Computed values

Within r2SCAN with spin–orbit coupling, free holes in GeTa2O6 (Cc) is found to have a Seebeck coefficient (1e+18 cm⁻³ doping, 600 K) of 719 μV K⁻¹, a Seebeck coefficient (1e+19 cm⁻³ doping, 600 K) of 520 μV K⁻¹, a Seebeck coefficient (1e+20 cm⁻³ doping, 600 K) of 323 μV K⁻¹ and a Seebeck coefficient (1e+21 cm⁻³ doping, 600 K) of 132 μV K⁻¹. Within r2SCAN with spin–orbit coupling, holes in ZnIn2Te2S2 (P1) is found to have a Seebeck coefficient (1e+18 cm⁻³ doping, 600 K) of 568 μV K⁻¹, a Seebeck coefficient (1e+19 cm⁻³ doping, 600 K) of 372 μV K⁻¹, a Seebeck coefficient (1e+20 cm⁻³ doping, 600 K) of 192 μV K⁻¹ and a Seebeck coefficient (1e+21 cm⁻³ doping, 600 K) of 75 μV K⁻¹.